When a (110)-oriented GaZnPdRh surface (F$\bar{4}$3m, No. 216) (4.2-Å-thick slab) is calculated with r2SCAN, the density of electronic states g(E) within roughly 0.2 eV on either side of the Fermi level is 0.390 states/eV per atom.
When a La substitutional on Ti (La$_{\mathrm{Ti}}$) (15-fold site) in Sn$_{3}$Ti$_{5}$ (P6$_{3}$/mcm, No. 193) (1/20 substitution) is calculated with SG4 (remark: doubtful: it includes the strain energy of another functional's geometry), the energy of substitution is 0.5 eV.